Computed values

Within r2SCAN, monoclinic BaPbPtO3 in C2/m is found to have a hole effective mass (harmonic mean over directions) of 1.633 m0 and a maximum phonon frequency at Γ (simulation cell) of 574.1 cm^-1.

Within rVV10, monoclinic Ga2Se2S in Cm is found to have a hole effective mass (harmonic mean over directions) of 0.652 m0, a maximum phonon frequency at Γ (simulation cell) of 325.5 cm^-1 and a Ga2S3–Ga2Se3 mixing energy (Cmc21 endmembers as reference) of 11.57 meV per atom.

Within r2SCAN+D3(BJ)-ATM, FrInSe2 in R-3m is found to have a hole effective mass (harmonic mean over directions) of 0.602 m0.

Within r2SCAN, rhombohedral Ag2InGaO4 in R-3m (1 + 1 superlattice) is found to have a hole effective mass (harmonic mean over directions) of 0.866 m0.

orthorhombic MgHg3S3Te in Pmn2_1 was studied in PBEsol (remark: doubtful: the gap is so narrow that the bands may be inverted), where its hole effective mass (harmonic mean over directions) equals 0.116 m0.

Within r2SCAN, orthorhombic CdZn3Te2Se2 in Amm2 is found to have a hole effective mass (harmonic mean over directions) of 0.264 m0 and a maximum phonon frequency at Γ (simulation cell) of 190.5 cm^-1.

Within HSE06, tetragonal In2MnSnS4 in I-42m is found to have a hole effective mass (harmonic mean over directions) of 0.552 m0 and a largest atomic spin magnetic moment of 4.489 μ_B.

rhombohedral Y3NO3 in R-3m was studied in r2SCAN+rVV10, where its hole effective mass (harmonic mean over directions) equals 0.954 m0.